Calculated properties

Calculations on a Zn atom (bonded to 4 O at 1.89 to 2.22 Å) in a-InGaZnO<sub>4</sub> (cooling rate 270 K/ps) (defect-free quenched configuration #5) with r2SCAN (remark: such values missed their lab check; a learned potential made the glass) yield a ⁶⁷Zn quadrupole coupling C_Q (eQV_zz/h) of 42.6 MHz and an asymmetry parameter η of the electric field gradient tensor of 0.48. Calculations on interstitial O in wurtzite GaN (space group P63mc) (net spin 1 μB at charge -1 and 0 μB at charge -2, in a metastable form at charge -2) with r2SCAN (remark: one charge is never the lowest (negative U); such values missed their lab check) yield an E<sub>rel</sub> (q = -1, from the q = -2 geometry) of 1.03 eV, a S<sub>HR</sub> in charge state -1, from the geometry of charge state -2 of 28, a 1D effective phonon energy ħΩ, charge -1, -1/-2 CCD of 34 meV, an E<sub>rel</sub> (q = -2, from the q = -1 geometry) of 1.26 eV, a S<sub>HR</sub> in charge state -2, from the geometry of charge state -1 of 32 and a 1D effective phonon energy ħΩ, charge -2, -1/-2 CCD of 36 meV. With r2SCAN+rVV10, we obtain for a vacuum-separated HfO<sub>2</sub> (001) slab containing 12 cation planes and constructed from the non-centrosymmetric orthorhombic structure (space group Pca2_1) (polar along c, each face carrying 2 H<sub>2</sub>O per 26 Å² cell, with 1 H⁺ fewer on the positive face and 1 more on the negative face) (remark: not checked against measurements; sensitive to the arrangement of H) a difference in vacuum energy level, positively poled face minus negatively poled face of 1.28 eV. With transition-state theory on HSE06-D3(BJ)//r2SCAN+rVV10, we obtain for (1-ethyl-1,4-cyclohexadiene)(ethylbenzene)ruthenium adsorbed on a full inhibitor layer of acetylacetone (enol) (bound by Hacac + NH2* → C5H7O2* + NH3; 3.4 per nm²) on amorphous Si3N4 with 4.3 NH2 and 4.3 NH per nm² (1.16 nm² cell, gas at 10 Pa) (remark: not checked against measurements; crowded by its periodic images; one patch of a glass that a learned potential made; the slab has a lower form; with estimated vibrations) a log10 of the fractional coverage of physisorbed or chemisorbed intact molecules in equilibrium with the gas at 250 °C, not counting reactions of -7.1. With LC-ωPBE-D3(BJ)/SMD//B3LYP-D4 with no outer waters, we obtain for the aqueous conversion of [ZrCl(OH)(H2O)6]²⁺ (dodecahedral, singlet) to [ZrCl(OH)(H2O)5]²⁺ (pentagonal bipyramidal, singlet) (balanced with H2O(l)) (remark: not checked against measurements) a standard Gibbs free energy change at 25 °C of -9.7 kJ/mol. With rev-vdW-DF2, we obtain for the reaction SiN* → N* + Si* on Al-terminated RuAl(100) (remark: not checked against measurements) a Δ<sub>r</sub>E for separately adsorbed species of 0.26 eV. With r2SCAN+rVV10, we obtain for a shorted capacitor of polar (Pca21) ZrO2 (001) between Ti-ended TiN(111) electrodes (8 cation planes thick, rock-salt TiN strained to fit the film, abrupt single-domain model, polarization counted from cubic fluorite) (remark: not checked against measurements; a band edge is near the Fermi level in r2SCAN+rVV10, so carriers may spill into the film) a zero-field P<sub>z</sub> of the mid-film structure (cubic fluorite reference) of 46.1 μC/cm² and a mid-film electric displacement of 44.4 μC/cm². With optB88-vdW//r2SCAN+rVV10, we obtain for the reaction Mo(CO)6 → Mo(CO)5* + CO at a full inhibitor layer of 2,2,6,6-tetramethyl-3,5-heptanedione (enol) (bound by Hthd + OH* → C11H19O2* + H2O; 1.4 per nm²), less one molecule per cell, on amorphous SiO2 with 4.1 OH per nm² (1.45 nm² cell) (remark: not checked against measurements; from a constrained structure, not a true saddle; one patch of a glass that a learned potential made; the slab has a lower form) a transition-state energy relative to the separated reactants of 0.39 eV, an activation energy from the adsorbed state of 1.44 eV and a transition-state destabilization by the inhibitor (positive if raised), inhibited minus uninhibited surface at their respective best sites of 0.25 eV. Calculations on the complex of Al(SiH<sub>3</sub>)(CH<sub>3</sub>)Cl with SiH<sub>3</sub>CH<sub>3</sub> resulting from gas-phase silyl group transfer between Al(CH<sub>3</sub>)<sub>2</sub>Cl and Si<sub>2</sub>H<sub>6</sub> (singlet state) with ωB97M-V//ωB97X-D3(BJ) (remark: not checked against measurements) yield a H<sub>rel</sub> (298 K, separated reactants as zero) of -21.2 kJ/mol. Calculations on the gas-phase reaction TeCl(NiPr2) → TeCl + NiPr2 with ωB97M(2)//PBE0-D3(BJ) (remark: not checked against measurements; spin-orbit coupling is treated only roughly) yield a bond dissociation energy at 298 K (as an enthalpy) of 204.8 kJ/mol. Calculations on Lu/Nb co-substituted Pca2₁ Hf<sub>0.5</sub>Zr<sub>0.5</sub>O<sub>2</sub> (Lu on 12.5% of cation sites, Nb on 12.5% of cation sites) (fully relaxed (zero stress), one Hf<sub>12</sub>Zr<sub>12</sub>Lu<sub>4</sub>Nb<sub>4</sub>O<sub>64</sub> SQS realization, single ferroelectric domain, Voigt axes 1 ∥ long lattice vector and 3 ∥ P counted from fluorite) with HSE06 (remark: not checked against measurements) yield a piezoelectric modulus d<sub>33</sub> of -1.9 pm/V, a piezoelectric modulus d<sub>31</sub> of -8.3 pm/V, a piezoelectric modulus d<sub>32</sub> of -2.2 pm/V, a piezoelectric modulus d<sub>15</sub> of -5.9 pm/V, a piezoelectric modulus d<sub>24</sub> of 7.5 pm/V and a d33,f (clamped film, along c) of -4.25 pm/V. With r2SCAN+rVV10, we obtain for the etch reaction CoCl2(s) + NMe3(g) → CoCl2(NMe3)(g) of bulk solid CoCl<sub>2</sub> (space group R-3m) a ΔE<sub>rxn</sub> per atom removed (overall reaction) of 0.87 eV. Calculations on the reaction Ru(C6H6)(chd)(g) + 1/2 Si2H6(g) → RuSi(s) + 2 C6H6(g) + 5/2 H2(g) (chd: 1,3-cyclohexadiene) with r2SCAN+rVV10//rev-vdW-DF2 (remark: this method missed its lab check, putting depositions too far uphill) yield a ΔE<sub>elec</sub> of reaction of -2.45 eV, a ΔG at 200 °C with each gas at 1 bar of -4.48 eV, a ΔG at 300 °C with each gas at 1 bar of -4.84 eV and a ΔG at 400 °C with each gas at 1 bar of -5.21 eV. With HISS, we obtain for a substitutional nitrogen impurity (N_O) in amorphous In-Ga-Zn-O of composition In:Ga:Zn = 3:1:2 (at an O site with original In–O bond lengths of 2.10, 2.18, 2.21 and 2.27 Å) (remark: a learned potential made the glass; not checked against measurements, and a related check on crystals missed; a single hole may be bound too weakly; one site in one model; includes a lasting rearrangement of the glass) an effective correlation energy U of -0.12 eV. With RPBE//rev-vdW-DF2, we obtain for the reaction CH3OH* → CH3* + OH* on Ir(111) precovered with 1.9 (EtCp) per nm² (1.61 nm² cell) (remark: not checked against measurements) a Δ<sub>r</sub>E for separately adsorbed species of -0.16 eV. Calculations on a Zr atom (bonded to 6 O at 1.98 to 2.23 Å; 2.8 Å from the defect's centre; 1.1 Å into the amorphous ZrO2 from the interface) at interstitial H (charge +1; at the interface) in a stack of a-ZrO<sub>2</sub> on a-Al<sub>2</sub>O<sub>3</sub> with HSE06 ΔSCF (remark: atoms' shifts narrowly missed their lab check; one small model of the interface) yield a ΔBE(Zr 3d) vs. the interior mean of defect-free amorphous ZrO<sub>2</sub> of 0.55 eV. Calculations on an ordered alloy with Sn on 1 of 8 Si sites in Si (space group Fd-3m) (neutral Si7Sn cell of symmetry P-43m, in tension along [111], other stresses relaxed) with RPBE yield a σ<sub>true</sub> at 1% tensile strain of 1.48 GPa, a σ<sub>true</sub> at 2.5% tensile strain of 3.63 GPa, a σ<sub>true</sub> at 5% tensile strain of 6.94 GPa, a σ<sub>true</sub> at 7.5% tensile strain of 9.86 GPa, a σ<sub>true</sub> at 10% tensile strain of 12.3 GPa and a σ<sub>true</sub> at 12.5% tensile strain of 14.0 GPa. Calculations on the gas-phase reaction Al(CH3O)(CH3)2 → Al(CH3)2 + CH3O with a collision-limit estimate on ωB97M(2)//PBE0-D3(BJ) with Lindemann falloff (remark: not checked against measurements) yield an upper bound on the rate constant as log10(k/s⁻¹), 300 °C, 100 Pa N<sub>2</sub> of -26.5. Calculations on aqueous [RhCl2(H2O)4]⁺ (octahedral, singlet) with ωB97M-V/SMD//B3LYP-D4 with no outer waters yield an IAO partial charge of Rh of 1.21 e, an average net charge per Cl ligand from IAO population analysis of -0.52 e, an average intrinsic atomic orbital (IAO) charge per coordinated water molecule of 0.21 e and a max q<sub>IAO</sub>(H) of 0.450 e. Calculations on one adsorbed Ru atom on an Mo(211) substrate with transition-state theory on r2SCAN+rVV10 (remark: this method missed its lab check on barriers; the program warned about an electronic state; the slab's magnetism may be an artefact; the prefactor is assumed, and may be tenfold off) yield a per-path rate constant for adatom exchange with a surface atom at 25 °C of 3.8e-12 s⁻¹, a per-path rate constant for adatom exchange with a surface atom at 100 °C of 2.4e-07 s⁻¹, a per-path rate constant for adatom exchange with a surface atom at 250 °C of 0.068 s⁻¹ and a per-path rate constant for adatom exchange with a surface atom at 400 °C of 73 s⁻¹. With transition-state theory on RPBE with rev-vdW-DF2's prefactor, we obtain for C/W<sub>2</sub>N(001) (single adatom, clean surface, tetragonal β-Mo<sub>2</sub>N structure type) (remark: the same calculation in r2SCAN+rVV10 missed its lab check on barriers; the adatom is metastable, as it's lower once it enters or rearranges the surface; the surface is metastable, as it has a lower form) a hopping rate per path in the easiest direction at 25 °C of 7.6e-07 s⁻¹, a hopping rate per path in the easiest direction at 100 °C of 0.0051 s⁻¹, a hopping rate per path in the easiest direction at 250 °C of 120 s⁻¹ and a hopping rate per path in the easiest direction at 400 °C of 30000 s⁻¹. With r2SCAN+rVV10, we obtain for CF4 adsorbed on chlorinated rutile TiO2(110), with 2.6 terminal Cl and 2.6 bridging Cl per nm² (coverage 0.87 per nm², intact) a total Bader charge summed over the adsorbate atoms, net of nuclear charge of -0.02 e and a VL shift upon adsorption of -0.24 eV. Calculations on homolytic cleavage of the Mg–I bond in gaseous MgI with B2GP-PLYP-D3(BJ)//ωB97X-D3(BJ) (remark: not checked against measurements) yield a bond cleavage energy at 0 K of 1.98 eV. With r2SCAN, we obtain for the 102 O atoms in amorphous In-Ga-Zn oxide (In:Ga:Zn = 4:1:1) (defect-free, quenched sample 2) (remark: not checked against measurements; a learned potential made the glass) a mean O 1s core-level binding-energy shift in the initial-state approximation for the 14 sites coordinated by 2 In and 1 Ga, referenced to the mean of all O sites of -0.02 eV, a site-averaged initial-state O 1s core-electron binding energy (CEBE) shift in the 2 In + 1 Ga + 1 Zn coordination environment (5 sites, zero at the mean of all O) of 0.06 eV, a mean O 1s core-level binding-energy shift in the initial-state approximation for the 8 sites coordinated by 2 In and 1 Zn, referenced to the mean of all O sites of -0.28 eV, a mean O 1s core-level binding-energy shift in the initial-state approximation for the 5 sites coordinated by 2 In and 2 Zn, referenced to the mean of all O sites of -0.09 eV, an average initial-state O 1s binding energy shift of the 9 atoms coordinated by 3 In, relative to the average over all O atoms of -0.27 eV and a mean O 1s core-level binding-energy shift in the initial-state approximation for the 8 sites coordinated by 3 In and 1 Ga, referenced to the mean of all O sites of 0.18 eV.